At the RPBE//r2SCAN+rVV10 level, the reaction Al* + 3 F* + 2 SiI4(g) → Al vacancy + AlFI2(g) + 2 SiFI3(g) at a top Al atom (originally bonded to 5 F) on amorphous AlF3 model (A = 1.39 nm² per surface cell) (remark: r2SCAN+rVV10 missed its lab check on which materials etch; one site of one small amorphous model) shows an overall reaction energy per atom removed of 2.02 eV.
At the ωB97M-V//r2SCAN+rVV10 level, the reaction Ga* + 3 F* + CH3COOH(g) → Ga vacancy + GaF2(CH3COO)(g) + HF(g) at a top Ga atom (originally bonded to 3 F and 2 O) on fluorine-passivated β-Ga2O3(010) with 11.6 fluorine atoms per nm² (A = 1.37 nm² per surface cell) (remark: r2SCAN+rVV10 missed its lab check on which materials etch; the surface is metastable, as it has a lower form) shows an overall reaction energy per atom removed of 4.35 eV.
At the ωB97M-V//r2SCAN+rVV10 level, the reaction Hf* + 4 F* + SiI4(g) → Hf vacancy + HfF3I(g) + SiFI3(g) at a top Hf atom (originally bonded to 6 F) on (100) surface of HfF4 (A = 1.52 nm² per surface cell) (remark: r2SCAN+rVV10 missed its lab check on which materials etch) shows an overall reaction energy per atom removed of 3.43 eV.
At the ωB97M-V//r2SCAN+rVV10 level, the reaction In* + 3 F* + 2 Hacac(g) → In vacancy + InF(acac)2(g) + 2 HF(g) at a top In atom (originally bonded to 6 F) on InF3(01-12) (1.17 nm² cell) (remark: r2SCAN+rVV10 missed its lab check on which materials etch) shows an overall reaction energy per atom removed of 3.47 eV.
At the rev-vdW-DF2//r2SCAN+rVV10 level, the reaction La* + 3 F* + CH4(g) → La vacancy + LaF2(CH3)(g) + HF(g) at a top La atom (originally bonded to 9 F) on (0001) surface of LaF3 (A = 1.33 nm² per surface cell) (remark: r2SCAN+rVV10 missed its lab check on which materials etch) shows an overall reaction energy per atom removed of 8.14 eV.
According to HSE06-D3(BJ)//r2SCAN+rVV10, the reaction Al* + 3 F* + 3 SiBr4(g) → Al vacancy + AlBr3(g) + 3 SiFBr3(g) at a top Al atom (originally bonded to 4 F and 2 O) on amorphous AlOF (in a rebuilt form of the surface, 1.39 nm² cell) (remark: r2SCAN+rVV10 missed its lab check on which materials etch; one site of one small amorphous model) has an overall reaction energy per atom removed of 4.45 eV.
According to ωB97M-V//r2SCAN+rVV10, the reaction Zn* + 2 F* + Zn(C2H5)2(g) → Zn vacancy + 2 ZnF(C2H5)(g) at a top Zn atom (originally bonded to 4 F and 1 O) on fluorinated wurtzite ZnO(10-10) with 11.9 F/nm² (A = 1.34 nm² per surface cell) (remark: r2SCAN+rVV10 missed its lab check on which materials etch; the surface is metastable, as it has a lower form) has an overall reaction energy per atom removed of 2.12 eV.
At the rev-vdW-DF2//r2SCAN+rVV10 level, the reaction Sc* + 3 F* + 3 SiCl4(g) → Sc vacancy + ScCl3(g) + 3 SiFCl3(g) at a top Sc atom (originally bonded to 6 F) on ScF3(100) at its sixfold site (1.62 nm² cell) (remark: r2SCAN+rVV10 missed its lab check on which materials etch; includes a rearrangement of the surface; the vacancy's form may be peculiar to r2SCAN+rVV10) shows an overall reaction energy per atom removed of 3.43 eV.
According to r2SCAN+rVV10, the reaction Al* + 3 F* + 2 SiCl4(g) → Al vacancy + AlFCl2(g) + 2 SiFCl3(g) at a top Al atom (originally bonded to 2 O and 2 F) on amorphous Al2O3 with 7.2×10¹⁴ F atoms/cm² (A = 1.11 nm² per surface cell) (remark: this method missed its lab check on which materials etch; one patch of a glass that a learned potential made; the surface is metastable, as it has a lower form) has an overall reaction energy per atom removed of 2.67 eV.
According to r2SCAN+rVV10, the reaction Zr* + 4 F* + 3 HBr(g) → Zr vacancy + ZrFBr3(g) + 3 HF(g) at a top Zr atom (originally bonded to 6 F) on (100) surface of β-ZrF4 (A = 1.54 nm² per surface cell) (remark: this method missed its lab check on which materials etch) has an overall reaction energy per atom removed of 3.98 eV.
At the HSE06-D3(BJ)//r2SCAN+rVV10 level, the reaction Ga* + 3 F* + CH4(g) → GaF2(CH3)(g) + HF(g) at the added Ga atom (originally bonded to 6 F) on GaF3(01-12) with one added GaF3 unit (2.01 nm² cell) (remark: r2SCAN+rVV10 missed its lab check on which materials etch) shows an overall reaction energy per atom removed of 2.94 eV.
According to ωB97M-V//r2SCAN+rVV10, the reaction Ni* + 2 Cl* + 2 HI(g) → Ni vacancy + NiI2(g) + 2 HCl(g) at a top Ni atom (originally bonded to 5 Cl) on (10-14) surface of NiCl2 (A = 1.44 nm² per surface cell) (remark: r2SCAN+rVV10 missed its lab check on which materials etch) has an overall reaction energy per atom removed of 3.10 eV.
At the HSE06-D3(BJ)//r2SCAN+rVV10 level, the etch reaction ZrF4(s) + PMe3(g) → ZrF4(PMe3)(g) of ZrF4 (bulk) (C2/c) (remark: only r2SCAN+rVV10 has a lab check's verdict) shows an overall reaction energy per atom removed of 1.38 eV.
According to RPBE//r2SCAN+rVV10, the etch reaction YF3(s) + 2 NH3(g) → YF3(NH3)2(g) of YF3 (bulk) (Pnma) (remark: only r2SCAN+rVV10 has a lab check's verdict) has an overall reaction energy per atom removed of 0.72 eV.
According to HSE06-D3(BJ)//r2SCAN+rVV10, the etch reaction SnF4(s) + H(Me2amd)(g) → SnF3(Me2amd)(g) + HF(g) (Me2amd = N,N'-dimethylacetamidinate) of bulk SnF4 (I4/mmm) (remark: only r2SCAN+rVV10 has a lab check's verdict) has an overall reaction energy per atom removed of 1.04 eV.
According to rev-vdW-DF2//r2SCAN+rVV10, the reaction Hf* + 4 F* + Hacac(g) → Hf vacancy + HfF3(acac)(g) + HF(g) at a top Hf atom (originally bonded to already come out onto the surface, 6.3 Å from its site, and has 6 F) on F-terminated m-HfO2(-111) (18.3 F nm⁻²) (on a reconstructed surface, cell area 1.31 nm²) (remark: r2SCAN+rVV10 missed its lab check on which materials etch; the surface has many rebuilt forms, and lower ones may exist; the surface is metastable, as it has a lower form) has an overall reaction energy per atom removed of 2.07 eV.
According to rev-vdW-DF2//r2SCAN+rVV10, the reaction Co* + 2 Cl* + 2 Hacac(g) → Co vacancy + Co(acac)2(g) + 2 HCl(g) at a top Co atom (originally bonded to 5 Cl) on (10-14) surface of CoCl2 (A = 1.49 nm² per surface cell) (remark: r2SCAN+rVV10 missed its lab check on which materials etch; another spin state is close in energy; its electronic state is in doubt) has an overall reaction energy per atom removed of 1.77 eV.
According to RPBE//r2SCAN+rVV10, the reaction La* + 3 Cl* + 2 iPrOH(g) → La vacancy + LaCl(OiPr)2(g) + 2 HCl(g) at a top La atom (originally bonded to 8 Cl) on (10-10) surface of LaCl3 (A = 1.96 nm² per surface cell) (remark: r2SCAN+rVV10 missed its lab check on which materials etch) has an overall reaction energy per atom removed of 3.25 eV.
At the RPBE//r2SCAN+rVV10 level, the etch reaction 1/2 In2O3(s) + 3 H(Me2amd)(g) → In(Me2amd)3(g) + 1.5 H2O(g) (Me2amd = N,N'-dimethylacetamidinate) of In2O3 (bulk) (Ia-3) (remark: only r2SCAN+rVV10 has a lab check's verdict) shows an overall reaction energy per atom removed of 0.67 eV.
At the RPBE//r2SCAN+rVV10 level, the etch reaction MgF2(s) + 2 PMe3(g) → MgF2(PMe3)2(g) of MgF2 (bulk) (P42/mnm) (remark: only r2SCAN+rVV10 has a lab check's verdict) shows an overall reaction energy per atom removed of 1.70 eV.
According to rev-vdW-DF2//r2SCAN+rVV10, the etch reaction CaF2(s) + CH4(g) → CaF(CH3)(g) + HF(g) of CaF2 (bulk) (Fm-3m) (remark: only r2SCAN+rVV10 has a lab check's verdict) has an overall reaction energy per atom removed of 6.82 eV.
According to RPBE//r2SCAN+rVV10, the reaction Mg* + 2 Cl* + 2 HCOOH(g) → Mg vacancy + Mg(HCOO)2(g) + 2 HCl(g) at a top Mg atom (originally bonded to 5 Cl) on (10-14) surface of MgCl2 (A = 1.56 nm² per surface cell) (remark: r2SCAN+rVV10 missed its lab check on which materials etch) has an overall reaction energy per atom removed of 1.71 eV.
According to HSE06-D3(BJ)//r2SCAN+rVV10, the reaction Sn* + 4 F* + Hacac(g) → Sn vacancy + SnF3(acac)(g) + HF(g) at a top Sn atom (originally bonded to 5 O and 1 F) on rutile SnO2(110) fluorinated to a coverage of 9.3 F atoms/nm² (A = 1.29 nm² per surface cell) (remark: r2SCAN+rVV10 missed its lab check on which materials etch; sensitive to the slab's thickness) has an overall reaction energy per atom removed of 5.27 eV.